Computed values

electron-impact cracking of SnBr4 gas to SnBr3⁺ + Br + 2e⁻
functional: ωB97M-V//ωB97X-D3(BJ)
remark: not checked against measurements
thermochemical threshold at 0 K: 11.14 eV

Si–N bond cleavage by HF at Si(OH)2-NH in the Si(OH)2NH(SiH2NH)2 ring (silicon nitride cluster model) in aqueous solution, associative pathway, 3 additional explicit waters, etchant concentration 1 mol/L
functional: PBE0-D3(BJ)/SMD//B3LYP-D4
remark: this method missed its lab check; the change with temperature is unreliable; ωB97M-V's Si-N barriers are far below those from measured etch rates
log10 of the per-bond transition state theory rate in s⁻¹ at 80 °C in 1 M etchant: 4.8

low-density a-InGaZnO4 model with ρ = 5.24 g·cm⁻³, O atom (bonded to 3 In and 1 Zn at 2.11 to 2.29 Å), pristine, quenched model 7
functional: HSE06 on r²SCAN geometries
remark: such values missed their lab check; a learned potential made the glass; the sign means little, as η is near 1
¹⁷O quadrupolar coupling constant C_Q: 3.26 MHz

orthorhombic Pca2_1 ZrO2 with Al and Ti on 12.5% and 6.25% of the cation sites and compensating V_O on 3.12% of the O sites, zero external stress, random alloy modelled by one Zr26Al4Ti2O62 SQS
functional: DFT (LDA)
average low-frequency dielectric constant at constant strain: 25.8
clamped static relative permittivity along a (long axis): 20.7
constant-strain static dielectric constant, b-axis component: 27.4
ε_c at fixed strain (static, polar axis): 29.2

C6* (chain) → CCCC* + C2* on Al-terminated Al3Ti(110), chain-C6: a chain of bare carbon atoms
functional: RPBE//rev-vdW-DF2
remark: not checked against measurements
ΔE_r (each adsorbed species calculated separately): 0.48 eV

MoO2Cl2 adsorbed on the clean AlN(10-10) surface, coverage 1.08 per nm², reacted: split into MoO2Cl (on Al and N) and Cl (on Al), 1 Mo-Cl bond opened
functional: RPBE-D3//r²SCAN+rVV10
remark: not checked against measurements; other products may be lower
E_ads for reactive adsorption from the gas phase (negative if exothermic): -4.45 eV

monoclinic (P21/c) Hf0.5Zr0.5O2 with Te on 12.5% of the cation sites, stress-free, one quasi-random Hf14Zr14Te4O64 cell
functional: r²SCAN+rVV10
average low-frequency dielectric constant at constant strain: 22.3
minimum principal value of the static relative permittivity tensor at fixed strain: 18.7
median principal value of the static relative permittivity tensor, constant strain: 22.9
largest principal static dielectric constant at fixed strain: 25.4

H⁺ bound to O at the 180° (100) domain wall in orthorhombic Pca2_1 Hf0.5Zr0.5O2, unreversed tetragonal mode, in-register polar layers, c-layered cations, q = +1, O site (CN = 3) at nonpolar parent position (0.25, 0.75, 0.25), A_DW = 51 Å² per defect, DW motion via intra-tetrahedral O displacement
functional: r²SCAN on r²SCAN+rVV10 geometries
remark: not checked against measurements; the fixed cell favours places midway through a step; depends on the cell's width; a lower path may be missing; uncorrected for its images' field, which can attract the wall
easier-direction activation barrier for a domain-wall step across the defect: 0.590 eV
energy barrier for the domain wall to step through the defect in the harder direction: 0.652 eV
E_a for domain-wall motion past the defect (overall, easy direction): 0.652 eV
overall activation energy for the domain wall to cross the defect, harder direction: 0.656 eV

sapphire (aluminum oxide), Fe(Al) center, defect charge -2, electron spin 3/2, point symmetry ~C3
functional: DFT-HSE06
summed spin population Σρ(Al): 0.01 electrons
summed spin population Σρ(Fe): 2.81 electrons
summed spin population Σρ(O): 0.18 electrons

wurtzite AlN with Mg on 37.5% of the cation sites and W on 12.5% of the cation sites, stress-free, one quasi-random Al24Mg18W6N48 cell, single domain
functional: DFT-HSE06
remark: not checked against measurements
e33: 2.27 C/m2
e31: -0.40 C/m2
e15: -0.24 C/m2
e31,f piezoelectric coefficient of a substrate-clamped film: -1.83 C/m2

zinc-blende GaP (F-43m), Mo on Ga's site, charge -1
functional: DFT-r2SCAN
off-center displacement of Mo: 0.00 Å

initially clean Cu(111) after adsorption of 9.1 Br atoms per nm², reaction Br(g) → Br(surface), 0.66 nm² slab cell
functional: rev-vdW-DF2//r²SCAN+rVV10
remark: r2SCAN+rVV10 missed its lab check; a rebuilt layer, which a real surface needn't reach
ΔE_r averaged over coverage from 0 to this value: -2.55 eV

intermediate in the aqueous cleavage of the Si-O bond of SiH2(SiH3)-OH (a cluster model of silicon) by H3PO4, 3 further explicit waters, etchant at 1 mol/L, associative path; at this point: adduct
functional: B3LYP-D4/C-PCM
remark: a structure keeps a stray imaginary mode
d(Si–O) for the bond to the leaving group: 2.440 Å

Al at the (11-24)[1-100] symmetric tilt boundary in hexagonal close-packed Ru, substitutional (Ru replaced), solute loading 1.55 atoms per nm²
functional: LAK + Landauer transport
remark: the same calculation in r2SCAN missed its lab check on pure metals' clean boundaries; may not be converged
segregation-induced change in GB specific resistance: 0.064 fΩ m²
specific resistance: 0.813 fΩ m²
mean electron reflectivity: 59.0 %
Landauer conductance per unit area: 0.7254 ×10¹⁵ S/m²

molybdenum (Mo) (Im-3m, no. 229), freestanding 0.79-nm-diameter nanowire oriented along the [110] direction, periodic cell of 14 atoms, current parallel to the wire, at 300 K
functional: PBEsol on rescaled r²SCAN geometries
remark: not checked against measurements
G_ball: 8.28 G₀
ballistic conductance normalised to cross-sectional area: 1.32 ×10¹⁵ S/m²
ballistic G/A as a fraction of the bulk value: 1.07
conductivity relative to bulk at the same constant relaxation time: 0.402
majority-spin fraction of the ballistic conductance: 36 %

the gas-phase abstraction Ir(acac)(cod) + H → Ir(CH3C(O)CHC(CH2)O)(cod) + H2, acac: acetylacetonate, cod: 1,5-cyclooctadiene
functional: transition-state theory with Eckart tunneling on PBE0-D3(BJ)//ωB97X-D3(BJ)
remark: not checked against measurements
log₁₀[k_∞(100 °C)/(cm³ molec⁻¹ s⁻¹)]: -12.8
log₁₀[k_∞(200 °C)/(cm³ molec⁻¹ s⁻¹)]: -12.4
log₁₀[k_∞(300 °C)/(cm³ molec⁻¹ s⁻¹)]: -12.1
log₁₀[k_∞(400 °C)/(cm³ molec⁻¹ s⁻¹)]: -11.8